We ran HSEsol on SiS2 (space group P4_2/mnm, No. 136) and found that its computed minimum direct band gap is 0.797 eV. We ran GFN1-xTB (tight binding) on wurtzite InP (space group P63mc) (-2.4% biaxial strain in the (11-20) plane) and found that its total energy per atom referenced to zero strain is 11.11 meV atom⁻¹ and its mean biaxial stress (tension positive) is -2.759 GPa. When SrCrF6 (space group R-3, No. 148) is calculated with DFT-PBEsol (remark: doubtful: it relaxed to a cell whose proportions differ from the given one's by over 8%), the density of electronic states g(E) within roughly 0.2 eV on either side of the Fermi level is 0.982 states/eV per atom, the DOS spin polarization near EF is 100 % and the largest local magnetic moment (spin contribution) is 1.687 μ_B. When ZrSn2S3Se3 (space group P3m1, No. 156) is calculated with evGW0@r²SCAN, the computed Eg is 1.01 eV. When CsZnP (space group P6_3/mmc, No. 194) is calculated with DFT-r2SCAN, the mean atomic volume is 28.3 Å^3/atom. When CaCdCu4O6 (space group Pmm2, No. 25) (+3% equibiaxial strain in (100), other strain components zero) is calculated with DFT-r2SCAN, the computed Eg is 0.00 eV. When Ga2Al3P4As (space group Imm2, No. 44) is calculated with GFN1-xTB (tight binding), the lowest optical phonon frequency at Γ (imaginary shown as negative) is 65.82 cm^-1. When BaMg4Ga2Pb (space group P4/mmm, No. 123) is calculated with WC, the computed Eg is 0.00 eV. When InMg (space group P4/mmm) is calculated with DFT-r2SCAN, the ρλ along the c-axis is 8.451 10⁻¹⁶ Ω m². We ran AM05 on TiV2Ru (space group F-43m, No. 216) (at 6 GPa) and found that its density of electronic states g(E) within roughly 0.2 eV on either side of the Fermi level is 1.085 states/eV per atom and its mean Fermi speed is 3.968 10⁵ m/s. When BeCu2I4 (space group I-42m, No. 121) is calculated with r²SCANh, the computed minimum direct band gap is 3.557 eV. When LaTaN2S (space group P4mm, No. 99) is calculated with DFT-r2SCAN (remark: doubtful: two programs disagree under PBEsol), the hole eff. mass (directional harmonic avg.) is 2.744 m_e. When NbCoGa2 (space group P4/mmm, No. 123) (at the lattice parameters of VCoGa2) is calculated with DFT-HSE06, the net magnetization is 0.24 Bohr magnetons per atom. When ordered Sn2Se1.5S1.5 (space group P2/m, No. 10) is calculated with optPBE-vdW, the mean atomic volume is 25.9 Å^3/atom. When In2Si2O7 (space group C2/m, No. 12) (under uniaxial strain of -1% in the [001] direction) is calculated with DFT-PBEsol, the total energy per atom referenced to zero strain is 0.537 meV atom⁻¹ and the σ_uniaxial (tensile > 0) is -1.419 GPa. We ran SevenNet-l3i5 (machine-learned potential) on Ca2PdN2 (space group I4/mmm) and found that its enthalpy of formation is -0.57 eV/atom. When Sc4Au6LiCu (space group I4mm, No. 107) is calculated with DFT-PBEsol (remark: without LO-TO splitting), the highest Γ-point phonon frequency is 432 cm^-1. When YSc3GaN5 (space group R3m, No. 160) is calculated with DFT-PBEsol, the mean atomic volume is 11.4 Å^3/atom. We ran HSEsol on Cu3AsSe4 (space group P-43m, No. 215) and found that its incompressibility is 74 GPa. When Hf4P (space group Pm-3m, No. 221) is calculated with DFT-PBEsol, the density of electronic states g(E) within roughly 0.2 eV on either side of the Fermi level is 1.039 states/eV per atom, the Hill shear modulus is 60.19 GPa, the Hill-averaged Young's modulus is 155.4 GPa, the single-crystal elastic constant C11 is 276.0 GPa, the single-crystal elastic constant C12 is 47.89 GPa and the single-crystal elastic constant C44 is 38.08 GPa. When HfPtAl (space group P63/mmc) is calculated with DFT-PBEsol, the incompressibility is 168 GPa. When LaPt2Al3 (space group P6/mmm, No. 191) is calculated with DFT (LDA), the density of electronic states g(E) within roughly 0.2 eV on either side of the Fermi level is 0.551 states/eV per atom. When TaW5Nb2 (space group I4/mmm, No. 139) is calculated with DFT-HSE06 (remark: without LO-TO splitting), the highest Γ-point phonon frequency is 267 cm^-1. When Ba2ZrTiN4 (space group P4mm) (+1.2% biaxial strain in the (001) plane) is calculated with DFT-PBEsol, the total energy per atom referenced to zero strain is 3.081 meV atom⁻¹ and the mean biaxial stress (tension positive) is 2.553 GPa. We ran DFT-PBEsol on PbHg2TeSSe (space group P2_1, No. 4) and found that its transverse wave speed cT in a polycrystalline solid is 1.050 km s⁻¹ and its ΘD (elastic) is 112.3 K. When NiTa (space group P4/nmm, No. 129) is calculated with OFR2, the mean atomic volume is 14.1 Å^3/atom. We ran DFT (LDA) on CrNiAuPd (space group Pmmm, No. 47) and found that its density of electronic states g(E) within roughly 0.4 eV on either side of the Fermi level is 1.020 states/eV per atom, its DOS spin polarization near EF is 76.09 % and its largest local magnetic moment (spin contribution) is 3.088 μ_B. We ran SOGGA on HfCu (space group P4/nmm, No. 129) and found that its mean atomic volume is 16.2 Å^3/atom. When Zn5NiO6 (space group C2/m, No. 12) is calculated with DFT-r2SCAN (remark: without LO-TO splitting), the highest Γ-point phonon frequency is 529 cm^-1. We ran DFT-r2SCAN on chalcopyrite AgGaSe2 (under uniaxial strain of +0.8% in the [110] direction) and found that its lowest optical phonon frequency at Γ (imaginary shown as negative) is 24.74 cm^-1. We ran PBE0-1/3 on γ-P3N5 (space group Imm2) and found that its computed minimum direct band gap is 6.383 eV. When pyrochlore Lu2Ti2O7 (space group Fd-3m) (at 1.5 GPa) is calculated with DFT-HSE06, the computed Eg is 4.32 eV.